Computed values

formula & case & method & remark & result \\
\hline
OH adsorbed on Rh(111) with an F precoverage of 9.9 nm⁻² & 1.01 nm² surface supercell & RPBE//rev-vdW-DF2 & the same calculation in rev-vdW-DF2 missed its lab check on clean surfaces & ΔE$_{form}$ (ref. H$_{2}$O(g) and H$_{2}$(g)) 0.80 eV; ΔΔE_ads vs. clean surface (positive = weaker binding) 0.26 eV \\
near-interface carbon interstitial in SiO$_{2}$/4H-SiC(1-100) & 5.1 Å into the amorphous SiO2 from interface 2, bonded to 1 O + 1 Si at charge +2, bonded to 1 O + 2 Si at charge -2, Fermi level at the VBM of 4H-SiC, against graphite & HISS & one site in one model; includes a wider rearrangement of the stack; not checked against measurements & ΔE$_{f}$, charge state 0 4.15 eV \\